First-principles data

Within PET-OMat-S (machine-learned potential), the Sc₅Si₂Te₂(1 1 0) surface in Cmce (12.9 Å film) is found to have a specific surface energy of 1.19 J m⁻². the LiMgPdSn(1 1 0) surface in F-43m (9.1 Å film) was studied in PBEsol, where its specific surface energy equals 0.94 J m⁻². the In₄P₃As(11-20) surface in R3m (10.5 Å film) was studied in r²SCAN, where its specific surface energy equals 0.67 J m⁻². Within r²SCAN, the Sc₅SiS₄(1 1 0) surface in I4/m (17.5 Å film) is found to have a specific surface energy of 0.91 J m⁻². Within r²SCAN, the (010) surface of Ti3Ru in Cmcm (13.3 Å film) is found to have a specific surface energy of 2.06 J m⁻². Within SevenNet-l3i5 (machine-learned potential), the SrScCuTe₃(1 1 0) surface in Cmcm (4.0 Å film) is found to have a specific surface energy of 0.43 J m⁻². the B₃N₂As(1 0 0) surface in I-4m2 (8.5 Å film) was studied in PBEsol+D3(BJ) (remark: doubtful: it includes the strain energy of another functional's geometry), where its specific surface energy equals 0.91 J m⁻². the Ni₃In₂(10-11) surface in P6₃/mmc (8.5 Å film) was studied in r2SCAN+rVV10 (remark: doubtful: it includes the strain energy of another functional's geometry), where its specific surface energy equals 1.59 J m⁻². Within PET-MAD-S 1.6 (machine-learned potential), the (11-20) surface of NbRuGe in P-6m2 (4.2 Å film) is found to have a specific surface energy of 2.18 J m⁻². the Sc₄TiN₄(1 0 0) surface in I4/m (3.5 Å film) was studied in PET-OMat-S (machine-learned potential), where its specific surface energy equals 1.56 J m⁻². Within HSE06, the Sr₄Sb₂N(1 0 0) surface in I4/mmm (5.0 Å film) (remark: doubtful: it includes the strain energy of another functional's geometry) is found to have a specific surface energy of 0.56 J m⁻². the Nb₄CrSi₃(1 0 1) surface in I4/mcm (8.8 Å film) was studied in HISS (remark: doubtful: it includes the strain energy of another functional's geometry), where its specific surface energy equals 2.64 J m⁻². the Ta₄Mo(0001) surface in R-3m (14.1 Å film) was studied in WC (remark: doubtful: it includes the strain energy of another functional's geometry), where its specific surface energy equals 3.44 J m⁻². Within LDA, the SrPdNiZn(11-20) surface in R3m (4.3 Å film) (remark: doubtful: it includes the strain energy of another functional's geometry) is found to have a specific surface energy of 1.44 J m⁻². the Au₅CuSn₆(11-20) surface in P-31m (11.2 Å film) was studied in HSE06 (remark: doubtful: it includes the strain energy of another functional's geometry), where its specific surface energy equals 0.66 J m⁻². the CuZrP₂(1 0 0) surface in P4/nmm (3.6 Å film) was studied in BLYP (remark: doubtful: it includes the strain energy of another functional's geometry), where its specific surface energy equals 0.93 J m⁻². Within PBEsol, the (110) surface of MnPt2Al in P4/mmm (8.0 Å film) (remark: not the ground state) is found to have a specific surface energy of 1.86 J m⁻². the CrIr₂Zn(1 1 0) surface in P4/mmm (3.8 Å film) was studied in PBEsol, where its specific surface energy equals 2.96 J m⁻². Within HSE06, the (110) surface of Au4Ag3Al in P4/mmm (6.3 Å film) (remark: doubtful: it includes the strain energy of another functional's geometry) is found to have a specific surface energy of 0.90 J m⁻². Within HSE06, the (0001) surface of Ta2Nb5 in R-3m (19.9 Å film) (remark: doubtful: it includes the strain energy of another functional's geometry) is found to have a specific surface energy of 2.88 J m⁻². the La₃P₂S(11-20) surface in P-3m1 (10.5 Å film) was studied in r²SCAN, where its specific surface energy equals 1.24 J m⁻². the Ag₂CuIn₄(1 1 0) surface in C2/m (12.2 Å film) was studied in BEEF-vdW (remark: doubtful: it includes the strain energy of another functional's geometry), where its specific surface energy equals 0.63 J m⁻². Within HISS, the (11-20) surface of MoRu7 in P-6m2 (5.4 Å film) (remark: doubtful: it includes the strain energy of another functional's geometry) is found to have a specific surface energy of 3.60 J m⁻². The (11-20) surface of MgLaSc2Pd4 in R-3m (6.8 Å film) was studied in HSE06 (remark: doubtful: it includes the strain energy of another functional's geometry), where its specific surface energy equals 1.15 J m⁻². the half-Heusler LuPtSb(1 1 0) surface in F-43m (13.7 Å film) was studied in HISS (remark: doubtful: it includes the strain energy of another functional's geometry), where its specific surface energy equals 1.37 J m⁻². Within MACE-MPA-0 (machine-learned potential), the In₂GaPSb₂(11-20) surface in P3m1 (8.7 Å film) is found to have a specific surface energy of 0.40 J m⁻². the Ta₂MoGa(1 1 0) surface in P4/mmm (7.0 Å film) was studied in PBEsol, where its specific surface energy equals 2.24 J m⁻². Within r²SCAN, the (110) surface of Cs2Hg3Ge2S8 in P-1 (8.0 Å film) is found to have a specific surface energy of 0.24 J m⁻². Within PBEsol, the CrRh₂Te₄(1 1 0) surface in C2/m (11.3 Å film) is found to have a specific surface energy of 0.78 J m⁻². The (0001) surface of WCuAl in P3112 (10.6 Å film) was studied in HISS (remark: doubtful: it includes the strain energy of another functional's geometry), where its specific surface energy equals 1.91 J m⁻². Within WC, the Zr₃Ga₇(1 0 0) surface in C2/m (15.0 Å film) (remark: doubtful: it includes the strain energy of another functional's geometry) is found to have a specific surface energy of 1.55 J m⁻². the RbLiZnO₂(1 1 0) surface in C2/m (12.7 Å film) was studied in GAM (remark: doubtful: it includes the strain energy of another functional's geometry), where its specific surface energy equals 0.73 J m⁻².